| Compound | Case | Functional | Remark | Result |
|---|---|---|---|---|
| InP(100)-(2×2), ending in P dimers with one H each | etch step *PH + HI(g) → I (on 1 P) + *PH-H (HI splitting its H-I bond), cell area 1.39 nm² | RPBE//r2SCAN+rVV10 | not checked against measurements; other bonds change too | ΔE_rxn for the same dissociation from isolated reactants to the lowest-energy product located (not necessarily the bonding shown in the equation) -0.90 eV |
| GaN(0001), with three Cl for every four top Ga atoms | etch step *GaCl2 + HF(g) → *GaCl2-F + H (on 1 N) (HF splitting its H-F bond), 1.05 nm² cell | rev-vdW-DF2//r2SCAN+rVV10 | not checked against measurements; other bonds change too; the polar slab has an unscreened field | ΔE_rxn for the same dissociation from isolated reactants to the lowest-energy product located (not necessarily the bonding shown in the equation) 0.58 eV |
| clean (001)-oriented slab of monoclinic HfO2 | etch step *HfF2 + HF(g) → *HfF2-F + H (on 1 O) (HF splitting its H-F bond; once the site has reacted with 2 HF), cell area 1.06 nm² | HSE06-D3(BJ)//r2SCAN+rVV10 | not checked against measurements; other bonds change too; the surface is metastable, as it has a lower form | ΔE_rxn for the same dissociation from isolated reactants to the lowest-energy product located (not necessarily the bonding shown in the equation) -1.47 eV |
| hydroxylated monoclinic ZrO2(-111), with 4.5 bridging OH per nm² | etch step HF(g) → F (on 1 Zr) + H (on 1 O) (HF splitting its H-F bond, starting over Zr and O), 1.33 nm² cell | HSE06-D3(BJ)//r2SCAN+rVV10 | not checked against measurements; other bonds change too | energy of the same dissociation (from the separated reactants to its lowest product found, which may be bonded otherwise than in the equation) -1.56 eV |
| NiO(100) at zero adsorbate coverage | etch step HF(g) → HF (on 1 Ni) (HF splitting its H-F bond, starting over Ni and O), cell area 1.38 nm² | RPBE//r2SCAN+rVV10 | not checked against measurements; no Hubbard U | ΔE_rxn for the same dissociation from isolated reactants to the lowest-energy product located (not necessarily the bonding shown in the equation) -0.13 eV |
| pristine anatase TiO2(001) | etch step *TiF + HF(g) → *TiF-F + H (on 1 OH) (HF splitting its H-F bond; once the site has reacted with 1 HF), cell area 1.28 nm² | HSE06-D3(BJ)//r2SCAN+rVV10 | not checked against measurements; other bonds change too | ΔE_rxn for the same dissociation from isolated reactants to the lowest-energy product located (not necessarily the bonding shown in the equation) -0.76 eV |
| In0.5Ga0.5As(110) at zero adsorbate coverage | etch step *InCl2 + Cl2(g) → *InCl2-Cl + Cl (on 1 As and 1 In) (Cl2 splitting its Cl-Cl bond; once the site has reacted with 2 Cl2), cell area 1.46 nm² | r2SCAN+rVV10 | not checked against measurements; the alloy is an ordered stand-in | ΔE_rxn for the same dissociation from isolated reactants to the lowest-energy product located (not necessarily the bonding shown in the equation) -2.77 eV |
| a-Al2O3 with a surface fluorine concentration of 7.2 at./nm² | etch step *AlF2 + HCl(g) → *AlF2-Cl + H (on 1 O) (HCl splitting its H-Cl bond), one Al at the site, starting with bonds of 1.65 and 1.72 Å to F and of 1.79 and 1.82 Å to O, simulation cell of 1.11 nm² | HSE06-D3(BJ)//r2SCAN+rVV10 | not checked against measurements; one patch of a glass that a learned potential made; one site of one small amorphous model; other bonds change too; the surface is metastable, as it has a lower form | energy of the same dissociation (from the separated reactants to its lowest product found, which may be bonded otherwise than in the equation) -1.59 eV |
| amorphous InGaZnO4 with 6.9 OH per nm² | etch step HCl(g) → Cl (on 1 Ga) + H (on 1 O) (HCl splitting its H-Cl bond, starting over Zn and O), 1.16 nm² cell | HSE06-D3(BJ)//r2SCAN+rVV10 | not checked against measurements; one patch of a glass that a learned potential made; other bonds change too; the surface is metastable, as it has a lower form | ΔE_rxn for the same dissociation from isolated reactants to the lowest-energy product located (not necessarily the bonding shown in the equation) -1.82 eV |